First-principles data

* WMoSSe<sub>3</sub> (No. 31), free-standing 2D crystal, 1 layer: PBE+D3(BJ) cleaving energy 0.57 J m⁻²
* In2TeSe (R3m), sheet, 1 layer: PBE+D3(BJ) cleaving energy 0.32 J m⁻²
* InGaSeTe (P3m1), sheet, 1 layer: SevenNet-0+D3(BJ) (machine-learned potential) cleaving energy 0.45 J m⁻²
* ZnGe<sub>2</sub>SiTe<sub>2</sub> (No. 160), free-standing 2D crystal, 2 layers: DFT (LDA) cleaving energy 0.50 J m⁻²
* berndtite (tin disulfide) (No. 164), free-standing 2D crystal, 1 layer: PBE+D3(BJ) cleaving energy 0.32 J m⁻²
* WMoSe<sub>4</sub> (No. 51), free-standing 2D crystal, 2 layers: PBE+D3(BJ) cleaving energy 0.58 J m⁻²
* HfZr<sub>2</sub>Se<sub>6</sub> (No. 162), free-standing 2D crystal, 1 layer: DFT (LDA) cleaving energy 0.27 J m⁻²
* 1T-hafnium disulfide (No. 164), free-standing 2D crystal, 4 layers: rev-vdW-DF2 cleaving energy 0.37 J m⁻²
* Ga<sub>2</sub>TeSe (No. 8), free-standing 2D crystal, 2 layers: PBE+D3(BJ) cleaving energy 0.33 J m⁻²
* BiSbSTe2 (R3m), sheet, 1 layer: PET-MAD-S 1.6+D3(BJ) (machine-learned potential) cleaving energy 0.39 J m⁻²
* W<sub>2</sub>MoS<sub>3</sub>Se<sub>3</sub> (No. 8), free-standing 2D crystal, 2 layers: MACE-MPA-0+D3(BJ) (machine-learned potential) cleaving energy 0.53 J m⁻²
* InGa<sub>3</sub>Se<sub>4</sub> (No. 8), free-standing 2D crystal, 1 layer: r²SCAN+D3(BJ) cleaving energy 0.25 J m⁻²
* BiSbSe3 (C2/m), sheet, 2 layers: PET-OMAD-S+D3(BJ) (machine-learned potential) cleaving energy 0.69 J m⁻²
* In<sub>5</sub>GaSe<sub>6</sub> (No. 8), free-standing 2D crystal, 1 layer: PET-MAD-S 1.6+D3(BJ) (machine-learned potential) cleaving energy 0.29 J m⁻²
* ScSbSTe<sub>2</sub> (No. 160), free-standing 2D crystal, 2 layers: PBE+D3(BJ) cleaving energy 0.84 J m⁻²
* SnSb<sub>2</sub>Te<sub>4</sub> (No. 166), free-standing 2D crystal, 2 layers: DFT (LDA) cleaving energy 0.32 J m⁻²
* gray arsenic, free-standing 2D crystal, 1 layer: PET-OMat-S+D3(BJ) (machine-learned potential) cleaving energy 0.64 J m⁻²
* Pt<sub>2</sub>PBr (No. 160), free-standing 2D crystal, 2 layers: PBE+D3(BJ) cleaving energy 0.55 J m⁻²
* NbWS<sub>2</sub>Se<sub>2</sub> (No. 8), free-standing 2D crystal, 2 layers: PBE+D3(BJ) cleaving energy 0.65 J m⁻²
* 3R-molybdenum disulfide (No. 160), free-standing 2D crystal, 3 layers: PBE+D3(BJ) cleaving energy 0.55 J m⁻²
* AgP<sub>2</sub>VSe<sub>6</sub> (No. 5), free-standing 2D crystal, 1 layer: r²SCAN+D3(BJ) (remark: doubtful: the reference from which the result counts may be unsound) cleaving energy 0.26 J m⁻²
* Zr<sub>2</sub>Sn<sub>2</sub>SSe<sub>7</sub> (No. 8), free-standing 2D crystal, 2 layers: PBE+D3(BJ) cleaving energy 0.40 J m⁻²
* Mo3S4SeTe (Cm), sheet, 2 layers: PET-OMat-S+D3(BJ) (machine-learned potential) cleaving energy 0.54 J m⁻²
* Janus SnSSe, free-standing 2D crystal, 4 layers: PBE+D3(BJ) cleaving energy 0.37 J m⁻²